First-principles data

Calculations on Ti on the Si site (TiSi) in β-SiC (neutral defects at 1e20 cm⁻³) with HSE06 (partly with r2SCAN force constants) + T-matrix and Boltzmann transport (remark: the same calculation in r2SCAN missed its lab check; may not be converged in the phonon mesh; from a small supercell, whose images affect the defect strongly) yield a kL (T = 300 K, boundary scattering length 20 nm) of 32.1 W/m-K, a kL (T = 300 K, boundary scattering length 100 nm) of 74.6 W/m-K and a kL (T = 300 K, boundary scattering length 1000 nm) of 141 W/m-K.

Calculations on Na on Al's site in α-Al2O3 (R-3c) (charge -2, no free-carrier scattering, 1e20 defects/cm³, averaged over directions) with r2SCAN + T-matrix and Boltzmann transport (remark: this method missed its lab check on dopants that give free carriers; the defect's scattering is probably a little low) yield a kL (T = 300 K, boundary scattering length 20 nm) of 11.5 W/m-K, a kL (T = 300 K, boundary scattering length 100 nm) of 19.0 W/m-K and a kL (T = 300 K, boundary scattering length 1000 nm) of 28.4 W/m-K.

With PBEsol (partly with r2SCAN force constants) + T-matrix and Boltzmann transport, we obtain for Hf at a substitutional site (HfC) in cubic C (#227) (uncharged) (remark: the same calculation in r2SCAN missed its lab check; rough, as it's largely extrapolated to long waves; from a small supercell, whose images affect the defect strongly) a phonon thermal conductivity at room temperature and a defect density of 1 × 10²¹ cm⁻³ of 72.5 W/m-K.

Calculations on Sb on the Al site (SbAl) in wurtzite AlN (#186) (neutral defects at 1e20 cm⁻³) with PBEsol (partly with r2SCAN force constants) + T-matrix and Boltzmann transport (remark: the same calculation in r2SCAN missed its lab check) yield a κ_lat perpendicular to c at room temperature of 91.6 W/m-K and a c-axis lattice thermal conductivity κL at room temperature of 93.7 W/m-K.